Cr2VAs2I2 (001) [C2/m], 18.4 Å film
functional: DFT (PBEsol)
surface energy: 0.10 J m-2

ordered Sn0.5Ge0.5Se [Pmc2_1], 2D slab, 2 layers
functional: rev-vdW-DF2
remark: doubtful
valence band maximum below the vacuum level: 4.97 eV